Computed values

Task: estimate the r²SCAN result for TiPdAgIn [F-43m].
Answer: mean net atomic charge of Ti from Bader analysis 1.41 e, mean net atomic charge of Pd from Bader analysis -1.08 e, mean net atomic charge of Ag from Bader analysis -0.61 e and mean net atomic charge of In from Bader analysis 0.28 e

Q: What does r²SCAN give for Mg6NiCu [Amm2]?
A: The mean net atomic charge of Ni from Bader analysis is -3.37 e and the mean net atomic charge of Cu from Bader analysis is -2.81 e.

Task: estimate the r²SCAN result for Y2Sc3Cu2 [C2/m].
Answer: mean net atomic charge of Y from Bader analysis 0.97 e, mean net atomic charge of Sc from Bader analysis 0.87 e and mean net atomic charge of Cu from Bader analysis -2.27 e

Q: What does r2SCAN+rVV10 give for LiTl3Te2 [Ibam]?
A: The mean net atomic charge of Li from Bader analysis is 0.88 e, the mean net atomic charge of Tl from Bader analysis is 0.37 e and the mean net atomic charge of Te from Bader analysis is -1.00 e.

Q: What does r2SCAN+rVV10 give for La3AgN [Pnma]?
A: The mean net atomic charge of La from Bader analysis is 1.25 e, the mean net atomic charge of Ag from Bader analysis is -1.92 e and the mean net atomic charge of N from Bader analysis is -1.84 e.

Q: What does r2SCAN+rVV10 give for InAlF6 [C2/m]?
A: The mean net atomic charge of In from Bader analysis is 2.25 e, the mean net atomic charge of Al from Bader analysis is 2.64 e and the mean net atomic charge of F from Bader analysis is -0.81 e.

Task: estimate the r²SCAN result for Pd5AgP2 [Immm].
Answer: mean net atomic charge of Pd from Bader analysis -0.04 e, mean net atomic charge of Ag from Bader analysis 0.08 e and mean net atomic charge of P from Bader analysis 0.07 e

Q: What does r²SCAN give for Y4Se7 [P-42m]?
A: The mean net atomic charge of Y from Bader analysis is 1.94 e and the mean net atomic charge of Se from Bader analysis is -1.11 e.

Task: estimate the r²SCAN result for SrZn2In2 [I4/mmm].
Answer: mean net atomic charge of Sr from Bader analysis 1.38 e, mean net atomic charge of Zn from Bader analysis -0.44 e and mean net atomic charge of In from Bader analysis -0.25 e

Q: What does r²SCAN give for Re2N [P6_3/mmc]?
A: The mean net atomic charge of Re from Bader analysis is 0.68 e and the mean net atomic charge of N from Bader analysis is -1.35 e.

Task: estimate the r²SCAN result for BeAt2O6 [P21].
Answer: mean net atomic charge of Be from Bader analysis 1.77 e, mean net atomic charge of At from Bader analysis 2.78 e and mean net atomic charge of O from Bader analysis -1.22 e

Task: estimate the r²SCAN result for Pd5TlAs [P4/mmm].
Answer: mean net atomic charge of Pd from Bader analysis -0.12 e, mean net atomic charge of Tl from Bader analysis 0.44 e and mean net atomic charge of As from Bader analysis 0.17 e